DFT results

cubic GaCoMnCr in F-43m by r2SCAN meta-GGA → site moments (Cr) -3.06 μB, site moments (Mn) 3.41 μB, site moments (Co) 1.14 μB
orthorhombic RhNi14V in Amm2 by r2SCAN meta-GGA → site moments (V) -0.90 μB, site moments (Rh) 0.45 μB
Na2CdUCl8 in P2/m by r2SCAN+U → site moments (U) 1.88 μB
monoclinic CrV4Ti in P21/m by r2SCAN meta-GGA → site moments (Cr) -2.28 μB
monoclinic AlNi8Fe2 in C2/m by r2SCAN meta-GGA → site moments (Fe) 3.07 μB, site moments (Al) -0.05 μB
Ag6PtF12 in R-3 by r2SCAN meta-GGA → site moments (Ag) 0.21 μB
RbLi4Ag3Cl12 in Im-3 by r2SCAN meta-GGA → site moments (Ag) 0.25 μB, site moments (Cl) 0.09 μB
K2BaUSe4 in P2/m by r2SCAN+rVV10 → site moments (U) 2.02 μB
MnAuZn in I4mm by r2SCAN meta-GGA → site moments (Mn) 4.18 μB, site moments (Au) 0.11 μB
monoclinic Eu2Cl5 in C2/c by r2SCAN+rVV10 → site moments (Eu) 6.45 μB
monoclinic RhRb3F7 in Cm by r2SCAN meta-GGA → site moments (Rh) 0.59 μB
NiGaAm3S7 in P63 by r2SCAN meta-GGA → site moments (Am) 5.90 μB
MnPd7 in Cmmm by r2SCAN meta-GGA → site moments (Mn) 4.20 μB
cubic PuScF6 in Fm-3m by r2SCAN+U → site moments (Pu) 4.39 μB
Cs2CeScSe4 in P-3m1 by r2SCAN+rVV10 → site moments (Ce) 1.00 μB
triclinic Np3AgCs2S8 in P1 by r2SCAN+rVV10 → site moments (Ag) -0.06 μB
monoclinic AgPdB2F8 in C2/m by r2SCAN meta-GGA → site moments (Pd) 0.79 μB
tetragonal Ru5CoTa2B2 in P4/mbm by r2SCAN meta-GGA → site moments (Co) 2.36 μB
hexagonal Ga2MnY6 in P-62m by r2SCAN meta-GGA → site moments (Mn) 3.97 μB, site moments (Ga) 0.07 μB
orthorhombic TaYEu2O7 in Cmcm by r2SCAN meta-GGA → site moments (Eu) 5.93 μB
monoclinic CrSc2F8 in C2/m by r2SCAN+U → site moments (Cr) 3.08 μB
monoclinic Fe2Te3S in Pm by r2SCAN meta-GGA → site moments (S) 0.05 μB
cubic AgBa2TeO6 in Fm-3m by r2SCAN meta-GGA → site moments (Ag) 0.12 μB
tetragonal AmCm(PO4)2 in I-4m2 by r2SCAN meta-GGA → site moments (Am) -5.49 μB, site moments (Cm) 6.49 μB
cubic AmNaFr2I6 in Fm-3m by r2SCAN+rVV10 → site moments (Am) 6.00 μB, site moments (I) -0.03 μB
NiFe2Ti3(PO4)6 in P1 by r2SCAN+U → site moments (Ni) -1.73 μB
C28H30MnN4O8 in P-1 by r2SCAN+rVV10 → site moments (Mn) 4.14 μB
monoclinic ULiCl5 in C2/c by r2SCAN+U → site moments (U) 1.87 μB
Na3CeSc2S6 in C2/m by r2SCAN meta-GGA → site moments (Ce) 0.98 μB
cubic Fe4TiHf in F-43m by r2SCAN meta-GGA → site moments (Hf) -0.51 μB, site moments (Ti) -1.14 μB, site moments (Fe) 2.49 μB
trigonal NpNaCsF6 in P-31c by r2SCAN meta-GGA → site moments (Np) 2.57 μB
rhombohedral Pu3PN3 in R-3 by r2SCAN meta-GGA → site moments (Pu) 3.68 μB, site moments (P) -0.26 μB, site moments (N) -0.27 μB